According to LDA on r2SCAN+rVV10 geometries, a freestanding HfO2 membrane with (010) faces and 6 cation layers, derived from the polar oIII polymorph (Pca2_1) (polar axis c, 2×1 cell, bare, doped with 2 N for O and 1 O vacancy per 53 Å² cell, dopants in the second cation layer at the face with the higher vacuum level before doping) (remark: not checked against measurements) has a dissolution energy of N from NH3 with formation of H2O of 2.682 eV per N and a vacuum-level step of the doped film minus that of the undoped film (each as the originally higher-level face minus the other) of -0.30 eV.

According to PBEsol on r2SCAN+rVV10 geometries, a freestanding Hf0.5Zr0.5O2 membrane with (001) faces and 6 cation layers, derived from the polar oIII polymorph (Pca2_1) (polar axis c, Hf and Zr in alternate planes, 1×2 cell, with 2 × (OH⁻ added on the positive face and H⁺ added on the negative face), doped with 1 N for O and 1 F for O per 53 Å² cell, dopants in the outermost cation layer at the polarization's positive face) (remark: not checked against measurements; includes a lasting rearrangement of the host) has a N doping energy relative to HF and NH3 as reactants and H2O as product of 0.192 eV per N.

At the PBEsol on r2SCAN+rVV10 geometries level, a free-standing (111) film of 6 cation layers cut from polar orthorhombic (Pca21) ZrO2 (polar axis c, with 1 × (OH⁻ added on the positive face and H⁺ added on the negative face), doped with 2 N for O and 1 O vacancy per 46 Å² cell, dopants in the outermost cation layer at the polarization's negative face) (remark: not checked against measurements; includes a lasting rearrangement of the host) shows a dissolution energy of N from NH3 with formation of H2O of 2.201 eV per N.